Calculated properties

DFT-r2SCAN gives V4InGaC2 (P-6m2) (1 + 1 superlattice) a volume of 13 Å³ per atom.
PET-OMat-S (machine-learned potential) gives Cu₄Ge₂TeSSe₄ (Cm) (2 + 2 superlattice) a volume of 22 Å³ per atom.